DFT results

Calculations on Na/Al co-doped zinc-blende ZnO (4.17% Na and 4.17% Al, as fractions of cation sites) (stress-free, one quasi-random Zn44Na2Al2O48 cell) with GGA-PBEsol (remark: not checked against measurements) yield a lattice constant a of 4.554 Å. With harmonic transition-state theory on r²SCAN+rVV10//rev-vdW-DF2, we obtain for the reaction Sc(Me-amd)Cp2* + H* → Sc(Me-amd)(Cp)* + CpH* on Al/Sc-terminated Al3Sc(111) precovered with 6.9 H per nm² (2.03 nm² cell, Me-amd: N,N'-dimethylacetamidinate) (remark: the same calculation in rev-vdW-DF2 missed its lab check on clean surfaces' barriers; the layer rearranges into a higher form than its reference, and a lower one may exist; the search may have missed a lower arrangement of the layer; the barrier may be too low, as DFT didn't follow the whole path; DFT didn't follow the whole path; the saddle is mainly another motion than the bond's breaking; may be too fast, as any rise to the separated fragments isn't counted) a log10 of the forward rate constant in s⁻¹ (200 °C, per site at unit coverages) of -6.5, a log10 of the forward rate constant in s⁻¹ (300 °C, per site at unit coverages) of -3.1 and a log10 of the forward rate constant in s⁻¹ (400 °C, per site at unit coverages) of -0.7. With rev-vdW-DF2, we obtain for the overall reaction Ta(CH3O)5(g) + (9/2) Al(CH3)3(g) = Al3Ta(s) + (3/2) Al(CH3O)(CH3)2(g) + (7/2) CO(g) + (21/2) CH4(g) (remark: this method missed its lab check, putting depositions too far uphill) an electronic reaction energy of -0.20 eV, a reaction free energy with each gas at 1 bar (200 °C) of -5.78 eV, a reaction free energy with each gas at 1 bar (300 °C) of -6.86 eV and a reaction free energy with each gas at 1 bar (400 °C) of -7.91 eV. Calculations on an O atom (bonded to 2 Si at 1.62 to 1.64 Å with an angle of 167°; 5.4 Å from the defect's centre; 0.5 Å into the amorphous Si4O5N2 from the interface) at an N vacancy (charge 0; spin moment 1 μB; 1.6 Å into the amorphous Si4O5N2 from the interface) in a stack of Si4O5N2/Si(001) with PBEsol ΔSCF on HSE06 geometries (remark: atoms' shifts narrowly missed their lab check; one small model of the interface; the mean of any spin-split line; the carrier is trapped on other atoms nearby) yield a core-level O 1s binding-energy shift (relative to the same atom without the defect) of -0.05 eV. Calculations on a free-standing (111) film of 2 cation layers cut from non-polar orthorhombic (Pbcn) Hf0.5Zr0.5O2 (indexed on a 4.9 × 5.7 × 5.2 Å cell, Hf and Zr in alternate planes, bare) with r²SCAN+rVV10 (remark: not checked against measurements; it may have no barrier to the lower form; only metastable; the k-mesh can miss a band edge) yield an electron affinity (from the bulk band edge, face with the higher vacuum level) of 2.39 eV and an electron affinity (from the bulk band edge, face with the lower vacuum level) of 2.17 eV. With RPBE on rescaled r²SCAN geometries, we obtain for an unsupported (110) film with a thickness of 1.13 nm, made of zirconium mononitride (space group Fm-3m, #225) (7 atomic layers, 300 K, current along [1-10]) (remark: not checked against measurements) a ballistic conductance per width of 11.2 G₀/nm, a ballistic conductance per cross-sectional area of 0.758 ×10¹⁵ S/m², a ratio to the bulk's ballistic conductance per area of 0.681, a ratio to the bulk's conductivity (at the same constant relaxation time) of 0.407 and a share of the ballistic conductance in the majority spin channel of 55 %. Calculations on an In atom (bonded to 6 O; 2.94 Å from the defect) at interstitial H (charge -1; as H on metal; nearest metals In at 1.8 Å, Zn at 1.9 Å, In at 2.8 Å, Zn at 2.9 Å and In at 2.9 Å) in amorphous In-Zn oxide (In:Zn = 5:1) with HSE06 on r²SCAN geometries (remark: such values missed their lab check, which had only other elements; a learned potential made the glass; usually not the lowest form at this charge) yield a quadrupole coupling C_Q of ¹¹⁵In of 211 MHz. Calculations on S transport along the coincidence interface of Rh(111) with α-Al2O3(0001), Al-terminated (matched at 3:1 surface cells, rotated by 30°, Al2O3 strained by -2.2% and -2.2%) with RPBE (remark: the same calculation in r2SCAN missed its lab check; an idealized interface; the cell's two interfaces act on each other across the thin layer) yield an energy of the substitutional S above the most stable state of S there of 0.00 eV, an energy of the pair of substitutional S and a vacancy on Rh sites above the most stable state of S there of 0.35 eV and an energy of the S interstitial or interstitialcy above the most stable state of S there of 1.08 eV.